Task: estimate the r2SCAN meta-GGA result for Ni₆Sc₂B [Fm3̄m].
Answer: shear modulus 15 GPa and Young's modulus 44 GPa